Computed values

Q: What does r²SCAN give for Cr$_{2}$KO$_{8}$Tl (space group P$\bar{3}$, #147)?
A: The K 3p orbital occupancy per atom is 6.0, the potassium 3p band centre (filled states only, valence band top at zero) is -10.80 eV, the Tl 6s orbital occupancy per atom is 0.7, the thallium 6s band centre (filled states only, valence band top at zero) is -5.58 eV, the Tl 6p orbital occupancy per atom is 0.6 and the thallium 6p band centre (filled states only, valence band top at zero) is -3.53 eV.

Q: What does r²SCAN give for Al$_{2}$PdRhTi$_{2}$ (space group P$\bar{6}$m2, #187)?
A: The Al 3p orbital occupancy per atom is 2.3 and the occupied Al 3p band center relative to the Fermi level is -3.29 eV.

Q: What does r²SCAN give for Ba$_{4}$GaGe$_{3}$ (space group Pmm2, #25)?
A: The Ba 5p orbital occupancy per atom is 6.0, the occupied Ba 5p band center relative to the Fermi level is -14.08 eV, the Ga 4s orbital occupancy per atom is 1.5, the occupied Ga 4s band center relative to the Fermi level is -5.70 eV, the Ga 4p orbital occupancy per atom is 2.7 and the occupied Ga 4p band center relative to the Fermi level is -1.75 eV.

Q: What does r²SCAN+rVV10 give for Bi$_{2}$CoY$_{5}$ (space group Pnma, #62)?
A: The Bi 6p orbital occupancy per atom is 3.8 and the occupied Bi 6p band center relative to the Fermi level is -3.02 eV.